Computed values

We ran G0W0@r2SCAN on the yttrium aluminum germanide YAl3Ge3 (R-3, #148) and found that its G0W0 quasiparticle lifetime of electrons 2 eV above the Fermi level is 12.1 fs, its mean free path for inelastic scattering of 2 eV electrons at the G0W0 level is 4.1 nm, its mean free path for inelastic scattering of 5 eV electrons at the G0W0 level is 1.3 nm, its G0W0 hole lifetime at 2 eV is 10.1 fs and its G0W0 hole inelastic mean free path at 2 eV is 3.6 nm.
We ran DFT (r2SCAN) on CaCu2SiSe4 (I-42m) and found that its theoretical energy gap is 1.5 eV.
We ran PBE0 on the barium copper oxide BaCu2O2 (I41/amd, #141) and found that its theoretical minimum direct energy gap is 3.32 eV, its theoretical E_g^SOC is 3.28 eV, its ρ_calc is 5.92 g/cm^3 and its energy above the convex hull of competing phases is -50 meV/atom.
We ran hybrid DFT (HSE06) on magnesium hafnate (R-3, #148) and found that its theoretical minimum direct energy gap is 6.80 eV, its theoretical E_g^SOC is 6.75 eV, its ρ_calc is 7.25 g/cm^3 and its energy above the convex hull of competing phases is 55 meV/atom.
When the (0001) surface of MoRu3 intermetallic (P-6m2, #187) is calculated with DFT (r2SCAN), the surface formation energy is 2.4 J/m2.
When ordered Mg0.5Cd0.5Se (P-4m2, #115) is calculated with r2SCAN's bands fitted to HSE06's (with spin-orbit coupling), the energy gap E_g of the band structure used, at the HSE06+SOC level is 2.36 eV.
We ran hybrid DFT (HSE06) on Zr3GeO8 (I-42m, #121) and found that its theoretical energy gap is 5.7 eV.
We ran r2SCANh on Sr2GaGeP (P21/m, #11) and found that its magnetization M is 0.0 Bohr magnetons per atom.
We ran r2SCAN+rVV10 on the (213) surface of La3In4Ge (I4/mcm) and found that its surface formation energy is 1.1 J/m2.
When V2Si2O7 (C2/c, #15) is calculated with DFT (r2SCAN), the cohesive energy is 6.29 eV per atom.
We ran r2SCAN+rVV10 on Mg2ZnSeS2 (Cmc21, #36) and found that its magnetization M is 0.0 Bohr magnetons per atom.
We ran DFT (r2SCAN) on the barium tungsten oxide BaW2O6 (C2/m, #12) and found that its maximum directional lattice thermal conductivity at 300 K from the Boltzmann transport equation with r2SCAN is 6.62 W/(m·K).
We ran DFT (r2SCAN) on the (11-20) surface of zirconium rhenium phosphide Zr9Re4P (P63/mmc, #194) and found that its WF is 3.2 eV.
When CuMnTeO6 (Pc, #7) is calculated with r2SCAN+U, the B_0 is 196 GPa.
We ran HSE06 with spin-orbit coupling, on the junction's k-mesh on SiS2 (P42/mnm) (donors: 5, acceptors: 5, bias: 0.3, permittivity: 11.7) and found that its theoretical band gap of the junction material with spin-orbit coupling is 0.84 eV.
We ran DFT (r2SCAN) on the (10-12) surface of bazirite (barium zirconium silicate) and found that its surface formation energy is 1.4 J/m2.